Simulation summary

Ba2ZnIn3 (Cm) by vdW-DF-C09 (remark: doubtful: it includes the strain energy of another functional's geometry) => E_form -0.50 eV per atom
TiRu2RhAl2 (Cmmm) by PET-OMAD-S (machine-learned potential) => E_form -0.85 eV per atom
Ti6ZnSi (P-6m2) by PET-OMat-S (machine-learned potential) => E_form -0.31 eV per atom
InGa3Sb2As2 (R3m) by DFT-r2SCAN => E_form -0.31 eV per atom
HfZr2AlC4 (Pmmm) by LAK => E_form -0.48 eV per atom
Ta2Al (P63/mmc) by DFT-HSE06 => E_form -0.19 eV per atom; vs lab value: Ta2Al (P42/mnm): formation enthalpy -34.2 kJ/mol, or -0.118 eV/atom (298 K, Knudsen effusion mass spectrometry)
SrYScTe4 (P2/m) by SevenNet-0 (machine-learned potential) => E_form -1.48 eV per atom
Rb2K2CdSb2 (R-3m) by PET-OMat-S (machine-learned potential) => E_form -0.42 eV per atom
LaScSi (I4/mmm) by DFT-PBEsol => E_form -0.64 eV per atom
Sc6Ir3Cu2Ag (Immm) by PET-OMat-S (machine-learned potential) => E_form -0.69 eV per atom
Ta3GeC (Cmcm) by r²SCAN+SOC (remark: doubtful: it includes the strain energy of another functional's geometry) => E_form -0.60 eV per atom
Cr5Al (P4/mmm) by PET-OMat-S (machine-learned potential) => E_form -0.03 eV per atom
InGa4AlSb6 (P3m1) by PET-MAD-S 1.6 (machine-learned potential) => E_form -0.22 eV per atom
BaSrMg4Au2Ag2 (Amm2) by MACE-MPA-0 (machine-learned potential) => E_form -0.44 eV per atom
Sn2CP4 (Aea2) by DFT-HSE06 (remark: doubtful: it includes the strain energy of another functional's geometry) => E_form 0.43 eV per atom
Nb4GeC2Sb (P-6m2) by vdW-DF-cx (remark: doubtful: it includes the strain energy of another functional's geometry) => E_form -0.55 eV per atom
CaAu2Ge2 (I4/mmm) by DFT-HSE06 => E_form -0.43 eV per atom
PdPt7Ge2 (Cm) by r²SCAN+rVV10 => E_form -0.24 eV per atom
LuHfSbO6 (P312) by DFT-r2SCAN => E_form -2.92 eV per atom
Cs2ThBr6 (P-3m1) by DFT-r2SCAN => E_form -2.23 eV per atom
NbPd2 (Immm) by LAK (remark: doubtful: it includes the strain energy of another functional's geometry) => E_form -0.28 eV per atom
Ca3Sn2PbTe6 (C2/m) by DFT-r2SCAN => E_form -1.13 eV per atom
Ca3BAsO3 (P63/mmc) by PBEsol+D3(BJ) (remark: doubtful: it includes the strain energy of another functional's geometry) => E_form -2.52 eV per atom
LiPbSb (F-43m) by vdW-DF3-opt2 => E_form -0.17 eV per atom